Simulation summary

We ran RPBE at r²SCAN's lattice on Mg$_{\mathrm{B}}$–C$_{\mathrm{B}}$ in c-BN (q = 0, point group Cs) and found that its shortest C–N bond length at the defect is 1.433 Å.